ScInZn2Rh2O8 (space group C2/m) was studied in vdW-DF2, where its mean electron mass equals 0.59 m_e. MnAgZnIn (space group P4mm) ([110] axis strained uniaxially by -2.25%) was studied in r²SCAN+SOC, where its net moment equals 0.88 μB/atom.